vdW-DF predicts that Pd₂PtCd₂O₈ (space group C2/m) (remark: doubtful: it includes the strain energy of another functional's geometry) has a formation energy of -0.79 eV/atom.
AM05 gives YGe₃ (space group I4/mmm) (remark: doubtful: it includes the strain energy of another functional's geometry) a formation energy of -0.46 eV/atom.
GGA-PBEsol gives Zr₈V₃CrIr₄ (space group Pm-3m) a formation energy of -0.40 eV/atom.
rev-vdW-DF2 gives TaIr₃O₈ (space group R-3) a formation energy of -1.41 eV/atom.